{"formula": "rhombohedral GeTe", "case": "Au dopant on a Ge site (Au_Ge)", "xc": "r2SCAN+rVV10", "distance from the Au atom to its nearest neighbour, Te (charge -1) [Å]": 2.78, "displacement of the Au atom from the lattice site (charge -1) [Å]": 0.29}
{"formula": "sphalerite-type CdTe", "case": "Au dopant on a Cd site (Au_Cd)", "xc": "DD-RSH-CAM", "distance from the Au atom to its nearest neighbour, Te (charge 0) [Å]": 2.73, "displacement of the Au atom from the lattice site (charge 0) [Å]": 0.05, "distance from the Au atom to its nearest neighbour, Te (charge -1) [Å]": 2.74, "displacement of the Au atom from the lattice site (charge -1) [Å]": 0.04}